First-principles data

| formula | space group | case | functional | remark | computed band gap [eV] |
|---|---|---|---|---|---|
| CuY3Se6 | P-1 | - | HSE | doubtful | 0.3 |
| InPd7 | I4/mmm | at 2.5 GPa | GGA-PBEsol | - | 0.0 |
| Bi2SnCd | Fm-3m | - | HSE | - | 0.0 |
| B7NP6 | I-4m2 | -1.5% biaxial strain in the (001) plane | r2SCAN-L | - | 0.7 |
| SnNb3S5Se3 | P3m1 | at 0.5 GPa | rev-vdW-DF2 | - | 0.0 |
| MnBBiO | Pmc21 | - | HSE | - | 0.0 |
| Al4GaBP6 | Cm | - | evGW0@r2SCAN | - | 2.1 |
| Pt6Pd2Si | Immm | - | GGA-PBEsol | - | 0.0 |
| LuSF | R-3m | - | HSE | - | 3.4 |
| SrBaCl4 | P4/mmm | - | GW (G0W0 from HSE06) | - | 8.0 |
| ScSbS | P4/nmm | +3% uniaxial strain along [001] | HSE | - | 0.0 |
| 2H-cuprous aluminate | - | +6.75% shear strain between [1-100] and [0001] | HSE | - | 3.5 |